Calculated properties

According to AM05, rock-salt ScN in Fm-3m (+2% biaxial strain in the (001) plane) has an energy relative to the unstrained cell of 11.58 meV/atom and a mean in-plane stress, positive in tension of 8.275 GPa.